## rhombohedral ordered In0.5Ga0.5As0.5Sb0.5 in R3m, #160, Cd_Ga, on 1 of 7 sublattice sites
DFT-LDA results
cell parameter a: 4.243 angstrom
unit-cell parameter c: 21.36 angstrom
mean distance between the dopant and its 4 nearest neighbours: 2.673 angstrom
atomic volume change ΔΩ/Ω0: 0.205 %

## hexagonal Pd3W3Si2Ge in P-6, #174
PET-OMat-S (machine-learned potential) results
cell volume per atom: 14.9 Å³/atom

## (0 1 0)-oriented orthorhombic MoSi2C3 surface in Imm2, #44, film thickness 14.5 Å
PET-OMat-S (machine-learned potential) results
γ_surf: 1.59 J m⁻²

## orthorhombic ordered In0.375Al0.5Ga0.125As in Amm2, #38
r²SCAN results
hole effective mass (harmonic mean over directions): 0.192 m₀

## (1 0 0)-oriented orthorhombic ordered Cd0.2Hg0.8S surface in Imm2, #44, film thickness 6.2 Å
GGA-PBEsol results
E_vac − E_CBM: 4.57 eV

## trigonal ZnZrP in P31m, #157, As_P (next to 3 Zn and 6 Zr), on 1 of 9 sublattice sites
SevenNet-l3i5 (machine-learned potential) results
substitution energy E_sub: 0.40 eV

## tetragonal ordered Mg0.5Cd0.5Te in P4/mmm, #123, In_Cd, on 1 of 8 sublattice sites
DFT-LDA results
cell parameter a: 4.188 angstrom
unit-cell parameter c: 5.921 angstrom
mean distance between the dopant and its 6 nearest neighbours: 2.957 angstrom
atomic volume change ΔΩ/Ω0: 0.451 %

## CdS in P-3m1
HSE06@PBE results
calculated largest eigenvalue gap in the neighborhood of the Fermi level: 1.499 eV
calculated energy gap between occupied and unoccupied states: 1.499 eV
experiment: CdS (wurtzite, P63mc): band gap = 2.41 eV (direct)

## tetragonal ZnSrPF in P4/nmm, #129, S_P, on 1 of 8 sublattice sites
GGA-PBEsol results
cell parameter a: 4.033 angstrom
unit-cell parameter c: 8.741 angstrom
mean distance between the dopant and its 4 nearest neighbours: 2.552 angstrom
atomic volume change ΔΩ/Ω0: 0.374 %

## (0 1 0)-oriented orthorhombic ordered Hf0.5Zr0.5Si surface in Pmc21, #26, film thickness 15.7 Å
PET-OMat-S (machine-learned potential) results
γ_surf: 2.14 J m⁻²

## trigonal ReBa2GeO6 in P-3m1, #164
GGA-PBE results
remark: doubtful: it includes the strain energy of another functional's geometry
formation energy referenced to the P63/mmc phases of BaReO3 and BaGeO3: 61.68 meV per atom

## hexagonal H4NF in P63mc, #186, C_N, on 1 of 6 sublattice sites
WC results
substitution energy E_sub: 5.27 eV

## cadmium(II) selenide (CdSe), (110) film, roughly 9 Å in thickness, outermost Se sites occupied by S
PW91 results
E_vac − E_VBM: 5.82 eV

## AgTa2Sb3 in P-4m2, Hg substituting for Ag, 1 in 4
GGA-PBEsol results
cell parameter a: 3.843 angstrom
unit-cell parameter c: 8.336 angstrom
mean distance between the dopant and its 8 nearest neighbours: 2.849 angstrom
atomic volume change ΔΩ/Ω0: 0.799 %

## (1 0 0)-oriented orthorhombic NiIrGe2 surface in Pmn21, #31, film thickness 3.6 Å
GGA-PBE results
⟨dNN⟩: 2.414 angstrom
film thickness (nucleus to nucleus): 2.580 angstrom
closest atom–atom distance: 2.414 angstrom

## GeAsSe, neutral Ge_As in a sheet, 24 atoms/cell
GGA-PBE results
E_vac − E_VBM: 5.25 eV